DFT results

Q: What does r2SCAN give for the (201) surface of SmAuGa in Pnma?
A: The surface energy is 1.21 J/m².

Task: estimate the r2SCAN result for HfW7 in Im-3m, #229.
Answer: magnetic moment 0.00 μB per atom

When VC (Fm-3m) is measured, the density is 5.71 g/cm³ (cubic, theoretical (fully dense)).
Q: What does r2SCAN give for rock-salt vanadium monocarbide in Fm-3m, #225?
A: The density is 5.84 g/cm³, the energy above competing phases is 75 meV/atom and the states at Fermi level is 0.54 per eV per atom.

Task: estimate the r2SCAN result for Fe5Ir in P-3m1.
Answer: density 10.55 g/cm³, energy above competing phases 1 meV/atom, cohesive energy 5.19 eV/atom and states at Fermi level 0.53 per eV per atom

Q: What does HSEsol give for Ba2HgO2I2 in C2/m, #12?
A: The volume is 28.2 Å³ per atom.

Q: What does r2SCAN+U give for CuMg2V2O8 in P21/c, #14?
A: The density is 3.95 g/cm³ and the energy above competing phases is 8 meV/atom.

Task: estimate the r2SCAN result for tungsten aluminum boride MAB phase.
Answer: volume 11.5 Å³ per atom

Task: estimate the r2SCAN result for the (301) surface of Y2InGa2 in P4/mbm.
Answer: surface energy 1.23 J/m²

Q: What does r2SCAN give for ordered Mg0.4Zn0.6Te in C2, #5?
A: The bulk modulus is 44 GPa.

Q: What does HSE06 give for Ba3Al2N4 in Pnna?
A: The formation energy is -0.96 eV per atom.

Task: estimate the r2SCAN with the coupling to phonons result for Sc2MgO in P63/mmc, #194.
Answer: Sommerfeld coefficient γ in r2SCAN 7.30 mJ/(mol K²)

Q: What does r2SCAN+rVV10 give for the (10-14) ordered GaTe0.5S0.5 surface in P3m1, #156 (remark: perhaps lowered by a distortion)?
A: The surface energy is 0.23 J/m².

Task: estimate the phonons alone in PBEsol, with the spins held in order, at 300 K result for FeCo5Ga2 in I4/mmm.
Answer: phonon-limited mean free path of electrons at 300 K 19.0 nm and phonon-limited resistivity at 300 K 8.34 μΩ cm

Q: What does r2SCAN give for the (101) NiMnSc2O6 surface in P21/c, #14?
A: The surface energy is 1.70 J/m².

Q: What does HSE06 give for KLi3PbO4 in P-1, #2?
A: The calculated least direct gap is 3.09 eV.

Q: What does r2SCAN give for Sc4In2O in I4/mmm, #139?
A: The free path beyond which half of the heat is carried at 300 K by the Boltzmann equation in r2SCAN is 44.3 nm and the share of the heat-carrying phonons' scattering that is by four-phonon collisions at 300 K by the Boltzmann equation in r2SCAN is 9.1 %.